Calculated properties

| crystal | space group | method | remark | result |
|---|---|---|---|---|
| UPSe | #129 | r2SCAN | - | maximum ρλ over the transport axes 332 ×10⁻¹⁶ Ω m²; transport spin polarization -79 % |
| Sm3ONSe2 | C2/m | r2SCAN | - | energy separation ΔE to the next valence band 0.00 eV |
| MnPt3 | P63/mmc | r2SCAN | - | DOS at the Fermi level (SOC included) 0.84 per eV per atom; cohesive energy with SOC 5.09 eV/atom |
| CaY2HfAs4 | P2/m | r2SCAN | metallic, and in good metals electrons carry most of the heat | B/G 1.45; longitudinal speed of sound 5.06 km s⁻¹; sound velocity v_T (shear mode) 3.03 km s⁻¹; mean sound velocity v_m 3.35 km s⁻¹; Θ_D 349 K; lower limit of lattice thermal conductivity 0.75 W/(m·K) |
| K2CuCl2F2 | #64 | r2SCAN | - | shortest Cu–F bond length 1.90 Å; shortest Cu–Cl bond length 2.32 Å; shortest K–F bond length 2.84 Å |
| La12Cu5Sn | #71 | r2SCAN | - | calculated energy band gap 0.00 eV |
| ScFe4Zn8 | #139 | r2SCAN | - | Bader volume averaged over Sc sites 12.1 Å^3; Bader volume averaged over Fe sites 13.4 Å^3; Bader volume averaged over Zn sites 14.9 Å^3 |
| La2SnP | #63 | r²SCAN+rVV10 | - | plasma energy 2.26 eV; r.m.s. Fermi speed 3.57 ×10⁵ m/s; electrical resistivity times electron MFP 37.3 ×10⁻¹⁶ Ω m²; plasma frequency along the direction where it is lowest 1.72 eV; largest principal value of ω_p 2.87 eV; product of resistivity and electron mean free path along the most favourable axis 22.1 ×10⁻¹⁶ Ω m² |